Compound & Case & Theory & Remark & Result \\
\hline
strontium-doped ZrO2 in the polar Pca2_1 phase, Sr on 3.12% of cation sites with compensating V_O on 1.56% of O sites & single-domain (001) epitaxial film at -2% in-plane biaxial strain, single Zr31SrO63 SQS, 1 ∥ long axis, 3 ∥ polarization defined relative to the fluorite phase & r2SCAN+rVV10 & functionals disagree widely & clamped-ion piezoelectric coefficient e33 0.64 C m⁻²; internal-relaxation part of the piezoelectric stress coefficient e33 -1.69 C m⁻² \\
Ca-substituted wurtzite ZnO (25% cation-site substitution) & film orientation (0001), -1% biaxial strain, single quasi-random Zn36Ca12O48 supercell, mono-domain & r2SCAN+rVV10 & - & clamped-ion piezoelectric coefficient e33 -0.58 C m⁻²; internal-relaxation part of the piezoelectric stress coefficient e33 2.26 C m⁻²; clamped-ion elastic constant C33 261 GPa \\
Ca-Ge co-doped wurtzite AlN with 12.5% Ca and 12.5% Ge on the cation sites & single-domain, fully relaxed Al36Ca6Ge6N48 supercell, one special quasi-random structure & r2SCAN+rVV10 & - & clamped-ion piezoelectric coefficient e33 -0.46 C m⁻²; internal-relaxation part of the piezoelectric stress coefficient e33 1.80 C m⁻²; clamped-ion elastic constant C33 427 GPa \\
wurtzite AlN with In on 16.7% of the cation sites and Gd on 16.7% of the cation sites & stress-free, one quasi-random Al32In8Gd8N48 cell, single domain & r2SCAN+rVV10 & - & clamped-ion piezoelectric coefficient e33 -0.60 C m⁻²; internal-relaxation part of the piezoelectric stress coefficient e33 2.12 C m⁻²; clamped-ion elastic constant C33 385 GPa \\